{"formula": "Si", "sg": "Fd-3m", "case": "calcium interstitial at the 90° Shockley partial, Burgers vector 1/6⟨112⟩, line along ⟨110⟩, glide plane (111), core structure: glide set, with the single-period reconstruction, one defect per 15.4 Å of line", "xc": "r²SCAN", "dNN(Ca) at the dislocation core, q = +2 [Å]": 2.76, "Löwdin Q(Ca), core site, charge state +2 [e]": 1.76, "distance r from the core center, most stable site, charge state +2 [Å]": 3.3, "excess Voronoi cell volume in the defect-free core at its preferred segregation site (charge state +2) [%]": 1.2}
{"formula": "anatase (O2Ti)", "case": "Y_Ti–Al_Ti pair, q = -2", "xc": "r²SCAN", "remark": "such values missed their lab check", "initial-state O 1s BE shift vs. pristine bulk (one atom, 1.2 Å from defect center) [eV]": -0.79, "initial-state O 1s BE shift vs. pristine bulk (one atom, 1.4 Å from defect center) [eV]": -0.72, "mean initial-state O 1s binding energy shift of 2 atoms at 2.6 Å from the defect centre, relative to the pristine crystal [eV]": -0.38, "mean initial-state O 1s binding energy shift of 2 atoms at 2.9 Å from the defect centre, relative to the pristine crystal [eV]": -0.36, "initial-state O 1s BE shift vs. pristine bulk (one atom, 3.0 Å from defect center) [eV]": -0.58, "initial-state O 1s BE shift vs. pristine bulk (one atom, 3.1 Å from defect center) [eV]": -0.41}
{"formula": "Si2Zr", "sg": "Cmcm", "case": "vacancy-mediated migration of Rh, substitutional on the Si site, bound to V_Si, lattice parameters c < a < b", "xc": "r²SCAN", "remark": "not checked against measurements; activation energies built on it missed their lab check", "in-plane migration barrier, (010) plane [eV]": 1.46, "upper bound on the 3D migration barrier [eV]": 1.75, "highest transition-state energy among the impurity hops, referenced to the ground-state impurity–vacancy complex [eV]": 1.46}
{"formula": "monoclinic HfO2", "sg": "P21/c", "case": "W_Hf–Si_Hf pair, lowest-energy configuration for each charge state", "xc": "HSE", "remark": "the supercell may bias an open shell's anisotropy; not checked against measurements", "ΔE^f (q = 0, hydrostatic, ΔV/V0 = -1.5%) [meV]": -72, "ΔE^f (q = 0, hydrostatic, ΔV/V0 = +1.5%) [meV]": 68, "formation energy at +2% (001) biaxial strain relative to the unstrained crystal, q = 0 [meV]": 71, "formation energy change ΔE_form of the defect in charge state 0 (uniaxial stress ∥ [100], -1% strain) [meV]": 5, "formation energy change ΔE_form of the defect in charge state 0 (uniaxial stress ∥ [100], +1% strain) [meV]": -16}
{"formula": "Ta(110) at a terrace loading of 0.8 Cl/nm²", "case": "etch step *TaCl2 + *Cl → TaCl3(g) (the Ta is an adatom, and takes Cl from the terrace), periodic surface cell, 1.23 nm² in area", "xc": "rev-vdW-DF2//r2SCAN+rVV10", "remark": "not checked against measurements; a higher saddle may lie on the way; a structure isn't fully relaxed; its electronic state is in doubt; the saddle may be that of another motion", "reverse barrier height referenced to the adsorbed products [eV]": 0.15}
{"formula": "EtOH adsorbed on bare Ge(111), with adatoms and rest atoms (2×2)", "case": "associative (non-dissociative) adsorption at 0.60 nm⁻²", "xc": "rev-vdW-DF2//r2SCAN+rVV10", "remark": "the same calculation in r2SCAN+rVV10 missed its lab check", "energy of adsorption, negative when adsorption is favorable [eV]": -0.42}
{"formula": "Nb", "sg": "Im-3m", "case": "Pd migration by the interstitial mechanism", "xc": "r²SCAN", "QTAIM (Bader) net atomic charge of Pd at the saddle point [e]": -1.44, "m_Pd at the TS [μB]": 0, "saddle-point relaxation volume [Å³]": 24.7, "d_min(Pd-Nb) at the TS [Å]": 2.39}
{"formula": "amorphous Hf2Si2O5N2", "case": "reaction Si-O + NH3 → Si-NH2 + H-O of one molecule with one Si-O bond, at one 1.61 Å bond picked for a low transition state, with the attacked Si bonded to 3 O and 1 N, and the leaving O to 1 Si and 1 Hf at an angle of 166° to the bond", "xc": "r2SCAN+rVV10", "remark": "this method missed its lab check on reaction energies; a learned potential made the glass; other bonds change too; the search is unsure in glasses with a metal; the attacked bond doesn't fully break", "reaction free energy ΔG (T = 25 °C, p = 1 bar for each gas) [eV]": 0.92, "reaction free energy ΔG (T = 400 °C, p = 1 bar for each gas) [eV]": 1.58, "reaction free energy ΔG (T = 900 °C, p = 1 bar for each gas) [eV]": 2.42}